{"compound": "Cu2MgO4", "space_group": "R3m", "method": "r²SCAN", "maximum local spin magnetic moment μ_spin within a sphere [Bohr magnetons]": 0.88}
{"compound": "CrPt9Al2", "space_group": "P4/mmm", "method": "r²SCAN", "maximum local spin magnetic moment μ_spin within a sphere [Bohr magnetons]": 3.14}
{"compound": "Sr₆MnO₈", "space_group": "Fm3̄m", "method": "r2SCAN+U", "maximum local spin magnetic moment μ_spin within a sphere [Bohr magnetons]": 2.86}
{"compound": "VFe₂Zn", "space_group": "P4/mmm", "method": "r²SCAN", "maximum local spin magnetic moment μ_spin within a sphere [Bohr magnetons]": 2.41}